compound  case  theory  remark  result
H2O on bare NiSi(010), Miller indices referred to the Pnma cell with b as the short axis  coverage 0.89 per nm², intact  RPBE  not checked against measurements; the thin slab distorts; the surface is metastable, as it has a lower form  adsorption energy, negative when adsorption is favourable -0.27 eV
HCl on 4H-SiC(0001) terminated by one H atom per surface Si atom  coverage 1.02 per nm², intact  RPA+rSE@PBEsol//r2SCAN+rVV10  not checked against measurements  adsorption energy, negative when adsorption is favourable -0.10 eV
single H atom adsorbed on an a-HfO2 slab bearing 6.7 OH per square nanometre  coverage 0.84 per nm²  r2SCAN+rVV10  not checked against measurements; one small patch, and a learned potential made the glass  adsorption energy, negative when adsorption is favourable -0.72 eV; adsorption energy relative to ½ H2 1.61 eV
H2S adsorbed on bare Cu2O(111)  coverage 0.81 per nm², intact  rev-vdW-DF2//r2SCAN+rVV10  not checked against measurements; distant slab atoms move, so it may depend on the cell's size; the surface is metastable, as it has a lower form  adsorption energy, negative when adsorption is favourable -1.20 eV
SiCl4 on an otherwise clean Ag(111) surface  coverage 0.87 per nm², intact  rev-vdW-DF2  the same calculation in r2SCAN+rVV10 missed its lab check; at best metastable, as a reacted form is lower in r2SCAN+rVV10  adsorption energy, negative when adsorption is favourable -0.37 eV
CH3F/NbSi2(10-12) (Si-terminated)  -  RPBE//rev-vdW-DF2  the same calculation in rev-vdW-DF2 missed its lab check  surface binding energy of the adsorbate, Eb (negative if bound) 0.16 eV; formation energy relative to CH4(g), HF(g) and H2(g) 1.37 eV
Al(C2H5)3 adsorbed on the C2H5-precovered (3.2 nm⁻²), Al/Ni-terminated NiAl(110) surface  0.94 nm² cell  rev-vdW-DF2  this method missed its lab check on clean surfaces  surface binding energy of the adsorbate, Eb (negative if bound) -1.00 eV; change in adsorption energy relative to the clean surface (positive = weaker binding) 0.20 eV
iPrOH adsorbed on α-cristobalite SiO2(101) with 4.9 Si-CH3 per nm²  coverage 0.61 per nm², intact  r2SCAN+rVV10  not checked against measurements  adsorption energy, negative when adsorption is favourable -0.45 eV
Mg(EtCp)2 adsorbed on hydroxylated α-Al2O3(0001), with 15.3 bridging OH per nm²  coverage 0.73 per nm², intact  ωB97M-V//r2SCAN+rVV10  not checked against measurements; partly dissociated, with a bond stretched by over 18%  adsorption energy, negative when adsorption is favourable -1.23 eV
BCl3 on the Si(100)-(2×1):Cl surface, one Cl on every dimer atom  coverage 0.85 per nm², intact  RPBE-D3//r2SCAN+rVV10  not checked against measurements  adsorption energy, negative when adsorption is favourable -0.22 eV
F* on hydroxylated m-ZrO2(-111) at 4.5 bridging OH per nm²  coverage 0.75 per nm²  rev-vdW-DF2//r2SCAN+rVV10  not checked against measurements; a bond of the surface opens  adsorption energy, negative when adsorption is favourable -3.09 eV; adsorption energy relative to ½ F2 -1.91 eV
SiH(NMe2)3 adsorbed on Ge(100)-(2×1), with one H on each dimer atom  coverage 0.78 per nm², intact  RPBE-D3//r2SCAN+rVV10  not checked against measurements  adsorption energy, negative when adsorption is favourable -0.55 eV